Simulation summary

r2SCAN run on MgPd7 (Fm-3m, cubic) finished: ΔEf = -0.26 eV per atom
r2SCAN run on Mn2RuN (R3m, rhombohedral) finished: ΔEf = -0.29 eV per atom
r2SCAN run on Sc2Co3Ir (R-3m, rhombohedral) finished: ΔEf = -0.49 eV per atom
r2SCAN run on BiCdVO5 (Pna2_1, orthorhombic) finished: ΔEf = -1.94 eV per atom
r2SCAN run on Ta3Nb3B4 (Amm2) finished: ΔEf = -0.72 eV per atom
r2SCAN run on Ba12Au6Sn (Im-3, cubic) finished: ΔEf = -0.61 eV per atom
r2SCAN run on Ni2PdPt8 (C2/m, monoclinic) finished: ΔEf = -0.07 eV per atom
r2SCAN run on Zr3As (P4_2/n, tetragonal) finished: ΔEf = -0.83 eV per atom
r2SCAN run on YHf3Fe8 (R3m, rhombohedral) finished: ΔEf = -0.16 eV per atom
r2SCAN run on CaLaCo4Ge4 (P4/mmm, tetragonal) finished: ΔEf = -0.46 eV per atom
r2SCAN run on LaRh2B2N (I4/mmm, tetragonal) finished: ΔEf = -1.06 eV per atom
r2SCAN run on ErCrO4(OH) (P2_1/c, monoclinic) finished: ΔEf = -2.43 eV per atom
r2SCAN run on TiNb4Tc5 (P4/mmm) finished: ΔEf = -0.47 eV per atom
r2SCAN+rVV10 run on copper germanium telluride (Cu2GeTe3) (P1, triclinic) finished: ΔEf = -0.09 eV per atom [observed: Cu2GeTe3 (phase not stated): formation enthalpy -92 kJ/mol (298 K, EMF)]
r2SCAN run on Co2FeS4 (P4_122, tetragonal) finished: ΔEf = -0.49 eV per atom
r2SCAN run on Sc5ZrIr6 (Immm) finished: ΔEf = -1.08 eV per atom
r2SCAN run on VRh4Pt3 (I4/mmm, tetragonal) finished: ΔEf = -0.30 eV per atom
r2SCAN+rVV10 run on Rb3Al2As3 (P2_1/m, monoclinic) finished: ΔEf = -0.72 eV per atom
r2SCAN+rVV10 run on Li3ZrCl7 (Cm, monoclinic) finished: ΔEf = -2.10 eV per atom
r2SCAN run on La3Ni (Cmcm) finished: ΔEf = -0.14 eV per atom [observed: La3Ni (Pnma): formation enthalpy -52.1 kJ/mol]
r2SCAN run on HfV4S8 (P6_3/mmc, hexagonal) finished: ΔEf = -1.25 eV per atom
r2SCAN run on MgPtZn (P-6m2, hexagonal) finished: ΔEf = -0.63 eV per atom
r2SCAN run on PdRuTe4 (P2_1/c, monoclinic) finished: ΔEf = -0.31 eV per atom
r2SCAN+U run on Ni2AlO4 (Imma, orthorhombic) finished: ΔEf = -1.88 eV per atom
r2SCAN+rVV10 run on CsCaIBr2 (I4/mcm, tetragonal) finished: ΔEf = -2.12 eV per atom
r2SCAN run on Nb5VRu6 (Immm, orthorhombic) finished: ΔEf = -0.31 eV per atom
r2SCAN+U run on V2O3F3 (P1, triclinic) finished: ΔEf = -2.67 eV per atom
r2SCAN+U run on copper(II) tantalate (CuTa2O6) (Pmmm, orthorhombic) finished: ΔEf = -2.67 eV per atom
r2SCAN run on In3Ta3O6(BO3)2 (P-62m) finished: ΔEf = -2.43 eV per atom
r2SCAN run on La2CoNi3P4 (P-4m2, tetragonal) finished: ΔEf = -1.04 eV per atom
r2SCAN+rVV10 run on RbEuZnS3 (Cmcm, orthorhombic) finished: ΔEf = -1.56 eV per atom
r2SCAN+rVV10 run on CuZnSn2As4 (I-4) finished: ΔEf = -0.13 eV per atom